DFT results

When Mn substituting for Si at the coincidence interface of C54 TiSi2(001) with N-terminated wurtzite AlN(000-1) (most stable site, one solute atom per 0.79 nm², matched at 4:9 surface cells, rotated by 0.1°, AlN strained by 2.5% and 1.9%, with a the shortest axis and c the longest) is calculated with r²SCAN (remark: an idealized interface, with no sites tried inside the AlN), the shortest Mn-Si distance from the solute is 2.53 Å, the shortest Mn-Ti distance from the solute is 2.75 Å, the Bader charge of the Mn solute is 0.46 e, the Hirshfeld magnetic moment of the Mn solute is 3.44 μB and the Voronoi volume of the Mn solute is 15.9 Å³. We ran HSE06 on r²SCAN geometries on an O atom (bonded to 3 In and 1 Ga at 1.92 to 2.49 Å) in amorphous ternary oxide containing indium and gallium in a mole ratio of 1 to 1 (sample 6, generated by quenching, no defect introduced) (remark: such values missed their lab check; a learned potential made the glass; the sign means little, as η is near 1) and found that its quadrupole coupling C_Q of ¹⁷O is 2.80 MHz. We ran PBEsol on HSE06 geometries on Mg on Al's site next to Zn on Al's site in alpha-Al2O3 (R-3c) (charge 0, spin 1, about C1 symmetry, nucleus: Mg with 6 O at 1.93 to 2.07 Å, part of the defect, 1.99 Å from the atom with the most spin) (remark: the isotropic part lacks core polarization) and found that its isotropic ²⁵Mg hyperfine coupling a is 1.28 MHz and its axial ²⁵Mg hyperfine coupling b (A∥ = a + 2b) is 0.10 MHz. We ran DD-PBE0 on HSE06 geometries on molybdenum replacing germanium in argutite (germania) (charge 0, spin 1, about D2h symmetry, nucleus: Ge with 6 O at 1.86 to 1.92 Å, 2.92 Å from the atom with the most spin, mean of 2 alike) (remark: the isotropic part lacks core polarization) and found that its isotropic ⁷³Ge hyperfine coupling a is -20.4 MHz and its axial ⁷³Ge hyperfine coupling b (A∥ = a + 2b) is -0.28 MHz. When the clean InP(110) surface with an adsorbed Sb_4 cluster (most stable cluster geometry obtained, surface reaction not included) is calculated with PBEsol (remark: the same calculation in r2SCAN+rVV10 missed its lab check), the binding energy per atom against isolated adatoms (positive if bound) is 0.83 eV, the energy to detach one atom as an isolated adatom is 1.61 eV, the binding energy per atom against free atoms (positive if bound) is 3.08 eV and the energy to split into adsorbed clusters of 2 and 2 atoms is 1.65 eV. When SiH2I2* ⟶ SiHI2* + H* on a 7.6 nm⁻² Si-precovered, Si-terminated IrSi(011) surface (b < a < c) (simulation cell of 1.57 nm² in the surface plane) is calculated with optB88-vdW//rev-vdW-DF2 (remark: the same calculation in rev-vdW-DF2 missed its lab check on clean surfaces' barriers), the activation barrier from the adsorbed reactant is 0.19 eV, the reverse activation barrier from the separately adsorbed products is 2.38 eV and the energy of the transition state relative to the gas-phase reactant is -0.51 eV. We ran rev-vdW-DF2 on the reaction H2* + Cl* → HCl* + H* on Ru/Si-terminated CsCl-type RuSi(110) precovered with 8.2 Cl per nm² (0.97 nm² cell) (remark: the layer has a lower arrangement that the search missed; the surface itself rearranges; the layer rearranges into a higher form than its reference, and a lower one may exist; the search may have missed a lower arrangement of the layer) and found that its H-H distance in the transition state (breaking bond) is 1.12 Å, its H-Cl distance in the transition state (forming bond) is 1.50 Å, its magnitude of the transition state's imaginary frequency (rigid slab) is 581 cm-1, its net Bader charge on the adsorbate in the transition state is -0.28 e and its zero-point correction to the forward barrier is -0.10 eV. We ran rev-vdW-DF2 on the reaction TiCpCl3* + Si* → TiCpCl2* + SiCl* on Si/Ti-terminated C54-TiSi2(131) (axes a < b < c) (remark: the barrier may be too low, as DFT didn't follow the whole path) and found that its Ti-Cl distance in the transition state (breaking bond) is 3.85 Å, its Cl-Si distance in the transition state (forming bond) is 2.70 Å, its magnitude of the transition state's imaginary frequency (rigid slab) is 49 cm-1, its net Bader charge on the adsorbate in the transition state is -0.73 e and its zero-point correction to the forward barrier is 0.00 eV.